r²SCAN predicts that Ti4GeSi7 (P-1) has a K0 of 132 GPa.